Simulation summary

transition-state theory on r²SCAN+rVV10 run on single Cu adatom at an A step (with a square microfacet) of Os(0001) (remark: this method missed its lab check on barriers; only a scale, as the barrier is under 3 kT) finished: on-terrace surface-diffusion hopping rate per path at 400 °C = 1.4e+11 s⁻¹